DFT results

Crystal; Symmetry; Method; Cell volume per atom [Å3/atom]
CrB-type CoY; -; DFT-PBEsol; 19.2
CoRhMnGe; F-43m, cubic; DFT (LDA); 12.2